Calculated properties

AlTlO₂ (I4̄2d, no. 122) by a calculation of effective masses (r²SCAN on HSE06's structure, without spin-orbit coupling) → average effective mass of holes with the r²SCAN functional 1.81 m_0, m*_DOS,e 1.59 m_0, effective electron mass m_n* in the direction of lowest mass 0.50 m_0, electron effective mass in the heaviest direction 1.04 m_0, CB to CB+1 separation ΔE at the CBM k-point 1.38 eV, DOS effective mass m_d* for holes 5.26 m_0
ThPb₂O₄ (P4/mmm, no. 123) by a calculation of effective masses (r²SCAN on HSE06's structure, without spin-orbit coupling) → average effective mass of holes with the r²SCAN functional 1.57 m_0, m*_DOS,e 0.38 m_0, effective electron mass m_n* in the direction of lowest mass 0.38 m_0, electron effective mass in the heaviest direction 0.40 m_0, CB to CB+1 separation ΔE at the CBM k-point 2.01 eV, DOS effective mass m_d* for holes 3.73 m_0
ZnSrO₂ (I4̄2d, no. 122) by a calculation of effective masses (r²SCAN on HSE06's structure, without spin-orbit coupling) → average effective mass of holes with the r²SCAN functional 1.99 m_0, m*_DOS,e 0.36 m_0, effective electron mass m_n* in the direction of lowest mass 0.34 m_0, electron effective mass in the heaviest direction 0.39 m_0, CB to CB+1 separation ΔE at the CBM k-point 2.69 eV, DOS effective mass m_d* for holes 2.26 m_0
HgAl2O4 (Fd-3m) by a calculation of effective masses (r²SCAN on HSE06's structure, without spin-orbit coupling) → average effective mass of holes with the r²SCAN functional 1.16 m_0, m*_DOS,e 0.26 m_0, effective electron mass m_n* in the direction of lowest mass 0.27 m_0, electron effective mass in the heaviest direction 0.27 m_0, CB to CB+1 separation ΔE at the CBM k-point 3.04 eV, DOS effective mass m_d* for holes 5.35 m_0
monoclinic WY₂O₆ by a calculation of effective masses (r²SCAN on HSE06's structure, without spin-orbit coupling) → average effective mass of holes with the r²SCAN functional 5.64 m_0, m*_DOS,e 11.32 m_0, effective electron mass m_n* in the direction of lowest mass 3.62 m_0, electron effective mass in the heaviest direction 7.58 m_0, CB to CB+1 separation ΔE at the CBM k-point 0.03 eV, DOS effective mass m_d* for holes 7.37 m_0
YAgS2 (I41md) by a calculation of effective masses (r²SCAN on HSE06's structure, without spin-orbit coupling) → average effective mass of holes with the r²SCAN functional 0.63 m_0, m*_DOS,e 0.29 m_0, effective electron mass m_n* in the direction of lowest mass 0.23 m_0, electron effective mass in the heaviest direction 0.34 m_0, CB to CB+1 separation ΔE at the CBM k-point 0.37 eV, DOS effective mass m_d* for holes 2.02 m_0
cubic BiBa₂SbO₆ by a calculation of effective masses (r²SCAN on HSE06's structure, without spin-orbit coupling) → average effective mass of holes with the r²SCAN functional 0.68 m_0, m*_DOS,e 0.86 m_0, effective electron mass m_n* in the direction of lowest mass 0.34 m_0, electron effective mass in the heaviest direction 0.34 m_0, CB to CB+1 separation ΔE at the CBM k-point 2.66 eV, DOS effective mass m_d* for holes 2.61 m_0
CaCdGe2N4 (I-4) by a calculation of effective masses (r²SCAN on HSE06's structure, without spin-orbit coupling) → average effective mass of holes with the r²SCAN functional 2.49 m_0, m*_DOS,e 0.20 m_0, effective electron mass m_n* in the direction of lowest mass 0.20 m_0, electron effective mass in the heaviest direction 0.21 m_0, CB to CB+1 separation ΔE at the CBM k-point 2.19 eV, DOS effective mass m_d* for holes 8.05 m_0